DFT results

| Crystal | Symmetry | Method | Remark | Electron effective mass m* [m_0] |
|---|---|---|---|---|
| C8H7NO2 | P21 | r2SCAN+D3(BJ) | doubtful | 4.12 |